{"formula": "Al2PAs", "sg": "R3m", "case": "(11-20) surface plane, 15.8-Å-thick slab", "xc": "HSEsol", "theoretical band gap [eV]": 1.68}
{"formula": "KAgIn2Se4", "sg": "I-4", "xc": "MACE-MPA-0 (machine-learned potential)", "formation enthalpy [eV atom⁻¹]": -0.62}
{"formula": "vacancy-ordered double perovskite Rb2SnBr6", "sg": "Fm-3m", "case": "(111) surface, 18.4 Å film", "xc": "PBE", "EA [eV]": 4.84}
{"formula": "Ta2Nb2SeS3Te4", "case": "nanosheet", "xc": "PET-OMAD-S (machine-learned potential)", "formation enthalpy [eV atom⁻¹]": -0.73}
{"formula": "HgZnSe2", "sg": "P3m1", "case": "(11-20) surface plane, 8.3-Å-thick slab", "xc": "LAK", "VBM depth below vacuum [eV]": 5.91}
{"formula": "1T-titanium(IV) selenide", "case": "nanosheet, 1-layer slab", "xc": "PBE+D3(BJ)", "formation enthalpy [eV atom⁻¹]": -1.00}
{"formula": "Ge2TeSe", "case": "nanosheet", "xc": "LDA", "VBM depth below vacuum [eV]": 4.65}
{"formula": "ScHO2", "sg": "Cmc21", "case": "N substituting for O (3-fold site), 25% N", "xc": "r2SCAN+D3(BJ)", "M_tot per cell [μ_B]": 1}